Simulation summary

With DFT-r2SCAN, we obtain for a neutral As vacancy (site 3 of 4) in a sheet of As2S3 (20-atom cell) (remark: doubtful) a work function of 5.11 eV.

Calculations on a neutral B-on-S antisite (site 1 of 3) in K3Na3B2S6 [P-1] (28-atom cell) with DFT-HSE06 (remark: doubtful) yield a calculated largest energy gap near the Fermi level of 1.653 eV.

With DFT-r2SCAN, we obtain for B on the C site (B_{C}) in Si3C [R-3m] (1 in 8) a cell parameter a of 3.440 Å, a unit-cell edge length c of 35.05 Å, an average nearest-neighbor distance at the 4-coordinate dopant site of 2.049 Å and a relative variation of the volume per atom of 1.028 %.

With DFT-PBE, we obtain for the (11-20) surface of HfSiC2 [R3m] (9.9 Å film) a CBM depth below vacuum of 2.95 eV.